Task: estimate the r²SCAN+rVV10 result for a slab model of the tetragonal Hf0.5Zr0.5O2 (100) surface (P42/nmc, free-standing, 8 cation layers) (indexed on a 3.6 × 3.6 × 5.2 Å cell, Hf and Zr in alternate planes, with 3 × (O added as a peroxide) on each face per 37 Å² cell) (remark: not checked against measurements; it may have no barrier to the lower form; only metastable).
Answer: eff. coordination no., cation layer 1 from the higher-vacuum-level side 6.8, eff. coordination no., cation layer 2 from the higher-vacuum-level side 7.1, eff. coordination no., cation layer 3 from the higher-vacuum-level side 6.8, eff. coordination no., cation layer 4 from the higher-vacuum-level side 6.8, eff. coordination no., cation layer 5 from the higher-vacuum-level side 6.8 and eff. coordination no., cation layer 6 from the higher-vacuum-level side 7.2

Task: estimate the r²SCAN+rVV10 result for a slab model of the tetragonal ZrO2 (100) surface (P42/nmc, free-standing, 8 cation layers) (indexed on a 3.6 × 3.6 × 5.2 Å cell, with 3 × (O added as a peroxide) on each face per 37 Å² cell) (remark: not checked against measurements; it may have no barrier to the lower form; only metastable).
Answer: eff. coordination no., cation layer 1 from the higher-vacuum-level side 6.7, eff. coordination no., cation layer 2 from the higher-vacuum-level side 7.1, eff. coordination no., cation layer 3 from the higher-vacuum-level side 6.8, eff. coordination no., cation layer 4 from the higher-vacuum-level side 6.9, eff. coordination no., cation layer 5 from the higher-vacuum-level side 6.7 and eff. coordination no., cation layer 6 from the higher-vacuum-level side 7.3